At the DFT (r2SCAN) level, Hf$_{5}$Al$_{3}$N (#193) shows a magnetic moment of 0.00 Bohr magnetons per atom.

At the DFT (PBEsol) level, FeBe$_{12}$ (#139) shows a magnetic moment of 0.00 Bohr magnetons per atom.

At the DFT (r2SCAN) level, CaMg$_{12}$ (#139) shows a magnetic moment of 0.00 Bohr magnetons per atom.

According to hybrid DFT (HSE06), BaEr2O4 (Pnma) (remark: 4f moments left out) has a magnetic moment of 0.00 Bohr magnetons per atom.

According to HSE06+D3, Cu$_{2}$ZnSiSe$_{3}$S (#8) has a magnetic moment of 0.00 Bohr magnetons per atom.

At the DFT (r2SCAN) level, AgSe$_{2}$ (#205) shows a magnetic moment of 0.00 Bohr magnetons per atom.

At the r2SCAN+rVV10 level, ScGa(BO$_{3}$)$_{2}$ (#148) shows a magnetic moment of 0.00 Bohr magnetons per atom.

According to r2SCANh, GaTi$_{7}$O$_{16}$ (#71) has a magnetic moment of 0.02 Bohr magnetons per atom.

According to DFT (r2SCAN), ZrSe (P4/nmm) has a magnetic moment of 0.00 Bohr magnetons per atom.

According to r2SCAN+rVV10, Cs$_{3}$HTe$_{2}$ (#14) has a magnetic moment of 0.00 Bohr magnetons per atom.

At the r2SCAN+rVV10 level, Al$_{3}$Se$_{2}$S$_{2}$ (#12) shows a magnetic moment of 0.00 Bohr magnetons per atom.

At the DFT (r2SCAN) level, CsPd2Sn (Pmmn) shows a magnetic moment of 0.00 Bohr magnetons per atom.

According to r2SCAN+rVV10, Sn(SCN)$_{2}$ (#2) has a magnetic moment of 0.00 Bohr magnetons per atom.

At the DFT (r2SCAN) level, W$_{23}$Rh$_{48}$Si (#6) shows a magnetic moment of 0.00 Bohr magnetons per atom.

At the DFT (r2SCAN) level, Ho$_{2}$CdGe$_{2}$ (#127) (remark: 4f moments left out) shows a magnetic moment of 0.00 Bohr magnetons per atom.

According to r2SCAN+rVV10, KDySe$_{2}$ (#166) (remark: 4f moments left out) has a magnetic moment of 0.00 Bohr magnetons per atom.

According to r2SCAN+rVV10, NaSc(SO₄)₂ (No. 12) has a magnetic moment of 0.00 Bohr magnetons per atom.

At the r2SCANh level, MnIn$_{15}$Sb$_{8}$P$_{8}$ (#5) shows a magnetic moment of 0.12 Bohr magnetons per atom.

At the DFT (r2SCAN) level, Mg2RhCu3 (R-3m) shows a magnetic moment of 0.00 Bohr magnetons per atom.

At the DFT (r2SCAN) level, Ti$_{16}$C$_{5}$N$_{3}$ (#8) shows a magnetic moment of 0.00 Bohr magnetons per atom.

According to r2SCANh, Sr$_{16}$HfGe$_{15}$O$_{48}$ (#225) has a magnetic moment of 0.00 Bohr magnetons per atom.

According to DFT (PBEsol), Th$_{5}$AsS$_{4}$ (#71) has a magnetic moment of 0.00 Bohr magnetons per atom.

At the r2SCAN+rVV10 level, Ca3Rh2Bi3 (Cmcm) shows a magnetic moment of 0.00 Bohr magnetons per atom.

According to DFT (r2SCAN), Cs$_{2}$NaGdI$_{6}$ (#225) (remark: the magnetic order is undecided) has a magnetic moment of 0.70 Bohr magnetons per atom.

According to DFT (r2SCAN), ThHfN$_{2}$ (#166) has a magnetic moment of 0.00 Bohr magnetons per atom.

At the DFT (r2SCAN) level, Ba$_{4}$AlSi$_{3}$ (#25) (remark: the magnetic order is undecided) shows a magnetic moment of 0.09 Bohr magnetons per atom.

According to HSE06+D3, ScSb$_{15}$Br$_{48}$ (#8) has a magnetic moment of 0.00 Bohr magnetons per atom.

At the r2SCAN0 level, Na$_{2}$WO$_{4}$ (#227) shows a magnetic moment of 0.00 Bohr magnetons per atom.

At the r2SCANh level, BiGeTe$_{3}$ (#162) shows a magnetic moment of 0.00 Bohr magnetons per atom.

According to DFT (r2SCAN), La7ErNb24O72 (P1) (remark: 4f moments left out) has a magnetic moment of 0.00 Bohr magnetons per atom.

According to DFT (r2SCAN), NdMn$_{4}$Si$_{2}$ (#65) (remark: 4f moments left out) has a magnetic moment of 0.00 Bohr magnetons per atom.

According to r2SCAN+rVV10, Fe$_{4}$AlGe (#12) has a magnetic moment of 1.67 Bohr magnetons per atom.